DFT results

## tetragonal ordered GaSb0.5As0.5 (P-4m2, no. 115), 3/3 superlattice
PET-OMAD-S (machine-learned potential) results
bulk modulus K: 55 GPa

## monoclinic PtRuNi2Ge4 (Pm, no. 6)
DFT-PBEsol results
remark: doubtful: it relaxed to a cell whose proportions differ from the given one's by over 8%
density of states within about 0.4 eV of the Fermi energy: 0.400 states/eV per atom

## Cd2PCl, sheet
DFT-HSE06 results
calculated direct gap Eg,dir: 0.690 eV

## PdAuSn4Bi4 (P2221), 2 + 2 superlattice
DFT-PBEsol results
density of states within about 0.4 eV of the Fermi energy: 0.454 states/eV per atom